Q: What does DFT-r2SCAN give for polar o-HfO₂ co-doped on the cation sublattice with Ba (3.12%) and Ta (6.25%) (stress-free, one Hf₂₉Ta₂BaO₆₄ SQS, homogeneous ferroelectric reversal, oxygen shifting across the cation planes via the Pbcm phase) (remark: the same calculation in r2SCAN+rVV10 missed its lab check; real films switch at far lower fields)?
A: The intrinsic coercive field from the maximum slope of the switching path, forward is 18.0 MV/cm and the intrinsic coercive field for backward switching, from the steepest slope of the energy path is 19.3 MV/cm.

Q: What does DFT-PBEsol give for polar o-HfO₂ co-doped on the cation sublattice with Al (6.25%) and V (6.25%) (zero external stress, one special quasi-random Hf₂₈Al₂V₂O₆₄ cell, domain-wall-free switching with interchange of the spacer and polar layers) (remark: the same calculation in r2SCAN+rVV10 missed its lab check; real films switch at far lower fields)?
A: The intrinsic coercive field from the maximum slope of the switching path, forward is 6.9 MV/cm and the intrinsic coercive field for backward switching, from the steepest slope of the energy path is 7.4 MV/cm.

Task: estimate the r²SCAN+rVV10 result for polar orthorhombic (Pca21) ZrO₂ with Ti on 12.5% of the cation sites ((111) film with εxx = εyy = 0% in the film plane, one Zr₂₈Ti₄O₆₄ SQS supercell, homogeneous reversal via space group Pbcm, O atoms traversing the cation planes) (remark: this method missed its lab check; real films switch at far lower fields).
Answer: intrinsic coercive field from the maximum slope of the switching path, forward 11.7 MV/cm and intrinsic coercive field for backward switching, from the steepest slope of the energy path 12.0 MV/cm

Q: What does DFT-r2SCAN give for Ga-substituted wurtzite Zn₀.₆₇Mg₀.₃₃O (cation-site fraction 8.33%) with compensating cation vacancies (cation-site fraction 4.17%) (σ = 0, Zn₂₆Mg₁₆Ga₄O₄₈ SQS (one configuration), homogeneous P reversal, wurtzite → h-BN-like → inverted wurtzite) (remark: the same calculation in r2SCAN+rVV10 missed its lab check; real films switch at far lower fields)?
A: The intrinsic coercive field from the maximum slope of the switching path, forward is 7.3 MV/cm and the intrinsic coercive field for backward switching, from the steepest slope of the energy path is 5.8 MV/cm.

Task: estimate the DFT-r2SCAN result for polar orthorhombic (Pca21) HfO2 with Ca on 3.12% of the cation sites and W on 3.12% of the cation sites (stress-free, one quasi-random Hf30CaWO64 cell, uniform polarization reversal through the tetragonal structure) (remark: the same calculation in r2SCAN+rVV10 missed its lab check; probably an upper bound; real films switch at far lower fields).
Answer: intrinsic coercive field from the maximum slope of the switching path, forward 12.6 MV/cm and intrinsic coercive field for backward switching, from the steepest slope of the energy path 11.3 MV/cm

Task: estimate the DFT (LDA) result for polar o-HfO₂ co-doped on the cation sublattice with Y (6.25%) and W (3.12%) (zero external stress, one special quasi-random Hf₂₉Y₂WO₆₄ cell, domain-wall-free switching with interchange of the spacer and polar layers) (remark: the same calculation in r2SCAN+rVV10 missed its lab check; another path to the same state is lower; real films switch at far lower fields).
Answer: intrinsic coercive field from the maximum slope of the switching path, forward 18.0 MV/cm and intrinsic coercive field for backward switching, from the steepest slope of the energy path 19.2 MV/cm

Task: estimate the DFT-r2SCAN result for cation–anion codoped Pca2₁ HfO₂ (Gd on 6.25% of cation sites, F on 3.12% of anion sites) (zero external stress, one special quasi-random Hf₃₀Gd₂O₆₂F₂ cell, domain-wall-free switching with interchange of the spacer and polar layers) (remark: the same calculation in r2SCAN+rVV10 missed its lab check; another path to the same state is lower; real films switch at far lower fields).
Answer: intrinsic coercive field from the maximum slope of the switching path, forward 17.4 MV/cm and intrinsic coercive field for backward switching, from the steepest slope of the energy path 8.8 MV/cm

Task: estimate the DFT (LDA) result for polar orthorhombic (Pca21) ZrO2 with Al on 12.5% of the cation sites and compensating vacancies on 3.12% of the O sites ((111) film at +2% biaxial strain, one quasi-random Zr28Al4O62 cell, uniform polarization reversal with oxygen crossing the cation planes, through Pbcm) (remark: the same calculation in r2SCAN+rVV10 missed its lab check; the polar phase is strongly distorted; real films switch at far lower fields).
Answer: intrinsic coercive field from the maximum slope of the switching path, forward 18.6 MV/cm and intrinsic coercive field for backward switching, from the steepest slope of the energy path 11.7 MV/cm

Task: estimate the DFT-PBEsol result for polar orthorhombic (Pca21) Hf0.5Zr0.5O2 with Ca on 3.12% of the cation sites and W on 3.12% of the cation sites (stress-free, one quasi-random Hf15Zr15CaWO64 cell, uniform polarization reversal with the polar and spacer layers swapping roles) (remark: the same calculation in r2SCAN+rVV10 missed its lab check; real films switch at far lower fields).
Answer: intrinsic coercive field from the maximum slope of the switching path, forward 12.0 MV/cm and intrinsic coercive field for backward switching, from the steepest slope of the energy path 10.2 MV/cm

Q: What does DFT-r2SCAN give for polar orthorhombic (Pca21) HfO₂ with Lu on 6.25% of the cation sites and compensating vacancies on 1.56% of the O sites (Hf₃₀Lu₂O₆₃ SQS (one configuration), (001) film strained biaxially by -2%, collective polarization reversal, o-t-o path) (remark: the same calculation in r2SCAN+rVV10 missed its lab check; real films switch at far lower fields)?
A: The intrinsic coercive field from the maximum slope of the switching path, forward is 15.9 MV/cm and the intrinsic coercive field for backward switching, from the steepest slope of the energy path is 13.0 MV/cm.

Q: What does DFT (LDA) give for wurtzite GaN with Ca on 8.33% of the cation sites and Zr on 8.33% of the cation sites ((0001) film at +2% biaxial strain, one quasi-random Ga40Ca4Zr4N48 cell, uniform polarization reversal through the layered hexagonal structure) (remark: the same calculation in r2SCAN+rVV10 missed its lab check; real films switch at far lower fields)?
A: The intrinsic coercive field from the maximum slope of the switching path, forward is 27.7 MV/cm and the intrinsic coercive field for backward switching, from the steepest slope of the energy path is 27.1 MV/cm.

Task: estimate the DFT (LDA) result for polar orthorhombic (Pca21) HfO₂ with Y on 6.25% of the cation sites and compensating vacancies on 1.56% of the O sites ((111) film, -2% biaxial strain, Hf₃₀Y₂O₆₃ SQS cell, homogeneous polarization switching with polar and spacer layers interchanged) (remark: the same calculation in r2SCAN+rVV10 missed its lab check; real films switch at far lower fields).
Answer: intrinsic coercive field from the maximum slope of the switching path, forward 11.3 MV/cm and intrinsic coercive field for backward switching, from the steepest slope of the energy path 9.4 MV/cm

Q: What does DFT-r2SCAN give for o-ZrO₂ (Pca2₁, polar) ((011) film, ε_biax = -3%, homogeneous ferroelectric switching, layer-swapping path (polar to spacer, spacer to polar)) (remark: the same calculation in r2SCAN+rVV10 missed its lab check; real films switch at far lower fields)?
A: The intrinsic coercive field from the maximum slope of the switching path, forward is 8.3 MV/cm and the intrinsic coercive field for backward switching, from the steepest slope of the energy path is 8.3 MV/cm.

Task: estimate the DFT (LDA) result for polar orthorhombic (Pca21) ZrO₂ with Lu on 6.25% of the cation sites and compensating vacancies on 1.56% of the O sites ((111) film, +2% biaxial strain, Zr₃₀Lu₂O₆₃ SQS cell, homogeneous polarization switching with polar and spacer layers interchanged) (remark: the same calculation in r2SCAN+rVV10 missed its lab check; real films switch at far lower fields).
Answer: intrinsic coercive field from the maximum slope of the switching path, forward 5.1 MV/cm and intrinsic coercive field for backward switching, from the steepest slope of the energy path 4.5 MV/cm

Q: What does DFT (LDA) give for polar orthorhombic (Pca21) HfO2 with La on 12.5% of the cation sites and compensating vacancies on 3.12% of the O sites, with the dopants filling adjacent cation planes in turn, normal to the polar phase's b axis (stress-free, Hf28La4O62 cell, uniform polarization reversal with the polar and spacer layers swapping roles) (remark: the same calculation in r2SCAN+rVV10 missed its lab check; real films switch at far lower fields)?
A: The intrinsic coercive field from the maximum slope of the switching path, forward is 12.1 MV/cm and the intrinsic coercive field for backward switching, from the steepest slope of the energy path is 8.3 MV/cm.

Q: What does DFT-PBEsol give for polar o-ZrO₂ co-doped on the cation sublattice with Zn (6.25%) and Mo (6.25%) (zero stress, single Zr₂₈Zn₂Mo₂O₆₄ SQS, homogeneous polarization switching via the tetragonal phase) (remark: the same calculation in r2SCAN+rVV10 missed its lab check; probably an upper bound; the tetragonal structure is distorted; real films switch at far lower fields)?
A: The intrinsic coercive field from the maximum slope of the switching path, forward is 6.5 MV/cm and the intrinsic coercive field for backward switching, from the steepest slope of the energy path is 6.2 MV/cm.